Calculated properties

hafnium silicon selenide (space group P4/nmm)
functional: r²SCAN
magnetic moment per atom: 0.00 μB per atom

Be3Ge2SiAs6 (space group I-42d)
functional: r2SCAN+rVV10
bulk elastic modulus: 81 GPa

Cu6PtO8 (space group P2/m)
functional: HSE
calculated density: 6.29 g/cm^3
E_hull (compound itself excluded from the hull): 105 meV per atom

Pd2ZnAl (111) (space group Fm-3m)
functional: r²SCAN
γ_surf: 1.59 J m-2

ordered Sn0.75Ge0.25S2 (0001) (space group R-3m)
functional: r2SCAN+rVV10
semilocal ionization energy: 6.87 eV
depth of the conduction band minimum below the vacuum level in semilocal DFT: 5.92 eV

AgInZrF8 (space group Cc)
functional: HSE
mean atomic volume: 14.1 A^3/atom

Ta4GeC3 (space group P6_3/mmc)
functional: GGA-PBEsol
mean atomic volume: 12.4 A^3/atom

Cd3(SO4)F4 (space group P-3)
functional: HSE06+D3
mean atomic volume: 13.0 A^3/atom

CuTi19N20 (space group Imma)
functional: r²SCAN
bulk elastic modulus: 289 GPa

Sc2Hf3Pt3Cu2Sn5 (space group C2)
functional: HSE
computed band gap: 0.41 eV

Bi2HgO2S2 (space group P-4m2)
functional: HSE
computed band gap: 1.37 eV

TaSeS (space group Pnma)
functional: r2SCAN+rVV10
maximum local magnetic moment: 0.33 μ_B
magnetisation μ_0M: 0.00 T
energy gain of the FM state over the most stable alternative spin configuration: -26 meV per magnetic atom

Ti4Co9Al3 (space group Pm-3m)
functional: r²SCAN
computed band gap: 0.00 eV

HfTaC (space group Pnma)
functional: r²SCAN
calculated density: 13.77 g/cm^3
E_hull (compound itself excluded from the hull): 74 meV per atom
cohesive energy per atom: 7.99 eV atom⁻¹
total DOS at the Fermi energy: 0.46 per eV per atom

Mg3Si2 (201) (space group P4/mbm)
functional: r²SCAN
γ_surf: 0.81 J m-2

ZnAlON (space group R32)
functional: HSE
computed minimum direct energy gap: 3.51 eV

Mg2Ta2Mo3N8 (111) (space group Cmc2_1)
functional: GGA-PBEsol
remark: may be polar
γ_surf: 2.56 J m-2

GeSi8 (space group P2_1)
functional: HSE
computed band gap: 1.64 eV

Na2ThMoO6 (space group Pna2_1), point defect V_O^{0}
functional: r²SCAN
total magnetic moment change ΔM upon vacancy formation: 0.00 μ_B

Al2SbAs (space group Pmn21), (010) surface
functional: r²SCAN
γ_surf: 0.65 J m-2

NaTaW3O12 (space group C2/c)
functional: HSE
mean atomic volume: 16.1 A^3/atom

Ca6FeCrN6 (space group Amm2)
functional: r²SCAN
calculated density: 3.35 g/cm^3
E_hull (compound itself excluded from the hull): 17 meV per atom
cohesive energy per atom: 4.53 eV atom⁻¹

WNiB (space group Pnma)
functional: r²SCAN
calculated density: 13.72 g/cm^3
E_hull (compound itself excluded from the hull): 14 meV per atom
cohesive energy per atom: 6.64 eV atom⁻¹
total DOS at the Fermi energy: 0.55 per eV per atom

ordered Rb0.5Li0.5Sn (space group P-1)
functional: r2SCAN+rVV10
formation energy per atom: -0.30 eV atom⁻¹

DyPt3Si2 (space group C2/m)
functional: r²SCAN
mean atomic volume: 16.7 A^3/atom

V4ZnSi7 (space group C2/c)
functional: r²SCAN
mean atomic volume: 12.7 A^3/atom

CrZr2VN4 (space group Cm)
functional: r²SCAN
mean atomic volume: 10.6 A^3/atom

Ta49Ni11Si12 (space group P422)
functional: r²SCAN
calculated density: 14.27 g/cm^3
E_hull (compound itself excluded from the hull): 29 meV per atom
cohesive energy per atom: 7.35 eV atom⁻¹
total DOS at the Fermi energy: 0.54 per eV per atom

La2TiTe4Se (space group Pnma)
functional: the study of doping limits (r2SCAN+rVV10, against HSE06's band edges)
p-type Fermi level limit above E_v: -0.28 eV
n-type doping limit (E_CBM − E_F): 0.04 eV

K4CuCl5 (space group C2/m)
functional: HSE
computed band gap: 4.79 eV

Pt2Ge (111) (space group I4/mmm)
functional: r²SCAN
workfunction: 5.02 eV

Mn2CoGa (space group Imm2)
functional: r²SCAN
formation energy per atom: -0.24 eV atom⁻¹